HSE06-D3(BJ) on r²SCAN+rVV10 geometries predicts that a bilayer of WSSe (S-W-Se from the bottom) on WSSe (Se-W-S from the bottom) in AbA AbA stacking (at +2% biaxial strain, sites lettered from the bottom, anions in capitals) (remark: not checked against measurements; sensitive to the layer spacing, which this method didn't relax) has a total energy minus that of the AbA BcB stacking sequence of 137.35 meV per unit cell.
DFT (LDA) predicts that a two-layer MoSSe stack with atomic planes Se, Mo, S, S, Mo, Se from bottom to top, in the intermediate stacking halfway between AbA BcB and AbA CaC (at -4% biaxial strain, sites lettered from the bottom, anions in capitals) (remark: not checked against measurements) has a total energy minus that of the AbA BcB stacking sequence of 17.93 meV per unit cell and a spacing of the atomic planes bounding the van der Waals gap of 3.070 Å.
HSE06-D3(BJ) on r²SCAN+rVV10 geometries predicts that a bilayer of H-WSeTe (Se-W-Te from the bottom) in AbA CaC stacking (sites lettered from the bottom, anions in capitals) (remark: not checked against measurements; sensitive to the layer spacing, which this method didn't relax) has a total energy minus that of the AbA BcB stacking sequence of 15.61 meV per unit cell.